BEEF-vdW predicts that tetragonal La2NiAg (P4/mmm) has a near-Fermi-level density of states (DOS, window half-width ≈ 0.2 eV) of 1.162 states/eV per atom and an average electron speed at the Fermi level of 3.389 10⁵ m/s.
optPBE-vdW gives tetragonal La2GaSi2 (P4/mbm) (on the lattice of Y2GaSi2) a near-Fermi-level density of states (DOS, window half-width ≈ 0.2 eV) of 0.488 states/eV per atom.
DFT (PBEsol) gives trigonal Ga2PSb (P3m1) a near-Fermi-level density of states (DOS, window half-width ≈ 0.2 eV) of 0.054 states/eV per atom.
DFT (PBEsol) gives Y2RuAgC (P4/mmm) a near-Fermi-level density of states (DOS, window half-width ≈ 0.2 eV) of 0.463 states/eV per atom.